DFT results

Calculations on Zn2SnO4 (P4122) doped to 1.5×10²¹ cm⁻³ with Mo on the Zn sublattice (6.25% of sites) (periodic neutral impurity centers, 6 O in the first coordination shell, pristine r2SCAN lattice vectors, non-SOC calculation) with HSE06 on r2SCAN geometries (remark: not checked against measurements; unreliable, as the coarse k-mesh may polarize the carriers falsely) yield a valence band edge spin splitting (minority minus majority) of 0.032 eV and a conduction-band-edge spin splitting ΔE_c (minority − majority) of 0.087 eV.
With HSE06 on r2SCAN geometries, we obtain for wurtzite CdS (P63mc) with In on 6.25% of the Cd sites (1.2×10²¹ cm⁻³) (periodic array of neutral dopants, at the undoped r2SCAN+rVV10 lattice, no spin-orbit coupling) (remark: not checked against measurements; unreliable, as the coarse k-mesh may polarize the carriers falsely) a valence band edge spin splitting (minority minus majority) of 0.016 eV and a conduction-band-edge spin splitting ΔE_c (minority − majority) of 0.237 eV.